Q: What does r²SCAN+rVV10 give for Ge3Te4 in R-3m (at a pressure of 3 GPa)?
A: The volume change is -6.356 %.

Task: estimate the r²SCAN+D3(BJ) result for Na4SrTe2F2 in P4/mmm (at a pressure of 1 GPa).
Answer: volume change -10.69 %

Task: estimate the r²SCAN+rVV10 result for W2Pb2S5Se3 in P3m1 (at a pressure of 1 GPa).
Answer: volume change -2.687 %

Task: estimate the r²SCAN result for YWO4 in I41/a (at 6 GPa).
Answer: volume change -4.255 %